When layered Li$_2$MnO$_3$ (+0.75% uniaxial deformation along [100]) is calculated with MACE-MPA-0 (machine-learned potential) (remark: not the ground state), the ΔE vs. the undeformed cell is 0.358 meV per atom and the stress along the uniaxial loading direction (positive for tension) is 1.748 GPa.
We ran PBE on a two-dimensional (2D) nanosheet of HfSnSeS$_3$ (uniaxially strained in-plane by -1.6%, normal to a shortest lattice vector) and found that its ΔE vs. the undeformed cell is 1.986 meV per atom and its uniaxial stress (tension positive) is -0.922 N/m.
When In$_2$GaAlO$_6$ (space group P-6m2) (+2.25% uniaxial deformation along [0001]) is calculated with PBEsol, the ΔE vs. the undeformed cell is 3.558 meV per atom and the stress along the uniaxial loading direction (positive for tension) is 4.784 GPa.
When MgCdZnO$_3$ (space group Cm) (+2% uniaxial deformation along [001]) is calculated with MACE-MPA-0+D3(BJ) (machine-learned potential), the ΔE vs. the undeformed cell is 0.733 meV per atom and the stress along the uniaxial loading direction (positive for tension) is 0.915 GPa.
When CdHg$_4$S$_5$ (space group I-4m2) (+4.5% uniaxial deformation along [110]) is calculated with Stillinger-Weber (force field), the ΔE vs. the undeformed cell is 8.965 meV per atom and the stress along the uniaxial loading direction (positive for tension) is 2.613 GPa.
When a two-dimensional (2D) nanosheet of carbon (-0.8% equibiaxial in-plane strain) is calculated with WC, the ΔE vs. the undeformed cell is 5.718 meV per atom and the average in-plane stress (tensile positive) is -3.557 N/m.
When Cu$_2$ScAlO$_4$ (space group P-6m2) ((11-20) in-plane biaxial strain of +3%, no out-of-plane cell relaxation) is calculated with rigid-ion Morse (force field), the ΔE vs. the undeformed cell is 27.97 meV per atom and the mean biaxial stress (tension positive) is 11.87 GPa.
When Cd3Zn3STe5 (space group Cm) (-0.5% biaxial strain in the (001) plane) is calculated with PET-OMAD-S (machine-learned potential), the ΔE vs. the undeformed cell is 0.423 meV per atom and the mean biaxial stress (tension positive) is -0.451 GPa.
When MgSO (space group R3m) (+1.6% biaxial strain in the (0001) plane, other dimensions held) is calculated with r2SCAN+rVV10, the ΔE vs. the undeformed cell is 3.254 meV per atom and the mean biaxial stress (tension positive) is 2.542 GPa.
We ran PET-OMAD-S (machine-learned potential) on Tl2In2IClBr2 (space group P4mm) (-2.4% uniaxial strain along [110]) and found that its ΔE vs. the undeformed cell is 1.437 meV per atom and its stress along the uniaxial loading direction (positive for tension) is -0.631 GPa.
When GaAlP$_2$ (space group P3m1) (+1% uniaxial deformation along [1-100]) is calculated with r2SCAN, the ΔE vs. the undeformed cell is 0.911 meV per atom and the stress along the uniaxial loading direction (positive for tension) is 1.428 GPa.
When LiAg$_3$Cl$_2$Br$_2$ (space group P4mm) (-2% uniaxial deformation along [100]) is calculated with PBE, the ΔE vs. the undeformed cell is 0.722 meV per atom and the stress along the uniaxial loading direction (positive for tension) is -0.485 GPa.
We ran WC on Cs2PdI6 (space group I4/mmm) (+1% biaxial strain in (001), no Poisson relaxation) and found that its ΔE vs. the undeformed cell is 0.735 meV per atom and its mean biaxial stress (tension positive) is 0.325 GPa.
We ran PET-OMat-S+D3(BJ) (machine-learned potential) on a two-dimensional (2D) nanosheet of tantalum iridium tetratelluride (+0.5% equibiaxial in-plane strain) and found that its ΔE vs. the undeformed cell is 0.511 meV per atom and its average in-plane stress (tensile positive) is 0.415 N/m.
When orthorhombic LaBCO (biaxially strained by +0.8% in the (001) plane) is calculated with CHGNet 0.3.0 (machine-learned potential), the ΔE vs. the undeformed cell is 1.081 meV per atom and the mean biaxial stress (tension positive) is 1.421 GPa.
When bunsenite (nickelous oxide) (biaxially strained by +1.6% in the (110) plane) is calculated with MACE-MPA-0 (machine-learned potential) (remark: not the ground state), the ΔE vs. the undeformed cell is 6.128 meV per atom and the mean biaxial stress (tension positive) is 6.399 GPa.